{"formula": "zinc-blende GaAs", "sg": "F-43m", "experimental value": "a = 5.65 Å (unstrained), density = 5.31 g/cm³ (crystalline)", "xc": "PBEsol", "unit-cell parameter a [angstrom]": 5.664, "calculated density [g cm⁻³]": 5.288, "mean nearest-neighbour distance [angstrom]": 2.452}
{"formula": "SrCaPd4P4", "sg": "Cmmm, orthorhombic", "xc": "PET-OMAD-S (machine-learned potential)", "arithmetic mean of the Voigt and Reuss shear moduli [GPa]": 52.63, "isotropic Young's modulus in the Voigt–Reuss–Hill (VRH) scheme [GPa]": 137.2, "highest Γ-point phonon frequency of the simulation cell [1/cm]": 418.1, "excess enthalpy over a mechanical mixture of I4/mmm SrPd2P2 and I4/mmm CaPd2P2 [meV/atom]": 2.915, "isotropic Poisson ratio (VRH)": 0.303, "longitudinal sound speed in the polycrystalline material [km s⁻¹]": 5.262}
{"formula": "zinc-blende AlP", "experimental value": "smallest direct gap = 3.6 eV (cubic, 4.2 K, at Γ point)", "xc": "GW (G₀W₀@PBE)", "calculated minimum vertical band gap [eV]": 4.187}
{"formula": "K2MgCl4", "sg": "I4/mmm, tetragonal", "xc": "HSE06@PBE", "calculated band gap Eg [eV]": 6.3}